Computed values

We ran GW (G0W0@PBEsol) on Cs2MgC2O6 (space group R-3m) and found that its theoretical band-gap energy is 5.35 eV.

When AgYTe$_{2}$ (space group P$\bar{3}$m1) is calculated with B3PW91, the theoretical band-gap energy is 1.66 eV.

When InGeBiS (space group P3m1) is calculated with CAM-B3LYP, the theoretical band-gap energy is 2.70 eV.

When MgYScPt2 (space group I-4m2) is calculated with mBEEF, the theoretical band-gap energy is 0.00 eV.

When NbHfZr$_{2}$Se$_{8}$ (space group C2/m) is calculated with r2SCAN meta-GGA, the theoretical band-gap energy is 0.00 eV.

We ran HSE12 on AlPtV (space group F$\bar{4}$3m) and found that its theoretical band-gap energy is 1.25 eV.

We ran r2SCAN meta-GGA on Sn$_{2}$Zn$_{2}$Cu$_{4}$Se$_{7}$S (space group P1) (remark: doubtful: the gap is so narrow that the bands may be crossed or inverted) and found that its theoretical band-gap energy is 0.03 eV.

When CdZn2S2Se (space group I-4m2) is calculated with DD-r2SCANH, the theoretical band-gap energy is 2.73 eV.

When Ta4WTi (space group P4/mmm) is calculated with WC, the theoretical band-gap energy is 0.00 eV.

When Zn$_{4}$BeSeTe$_{4}$ (space group Imm2) is calculated with DD-RSH-CAM, the theoretical band-gap energy is 2.67 eV.

When Al$_{2}$GaYN$_{4}$ (space group Pmm2) (under uniaxial strain of +2.4% in the [010] direction) is calculated with HSE06 hybrid DFT, the theoretical band-gap energy is 3.16 eV.

We ran M06-SX on W2Sn2Te5Se3 (space group Pm) and found that its theoretical band-gap energy is 0.00 eV.

When AlIn$_{4}$CuS$_{8}$ (space group P$\bar{4}$2m) is calculated with HISS+SOC, the theoretical band-gap energy is 2.34 eV.

We ran HSE06 hybrid DFT on Ti$_{3}$Ta$_{2}$N$_{5}$ (space group P$\bar{6}$m2) and found that its theoretical band-gap energy is 0.00 eV.

When Al$_{2}$La$_{6}$O (space group Fm$\bar{3}$m) is calculated with HISS, the theoretical band-gap energy is 0.00 eV.

When BiNbHf$_{2}$ (space group P4/mmm) is calculated with HISS, the theoretical band-gap energy is 0.00 eV.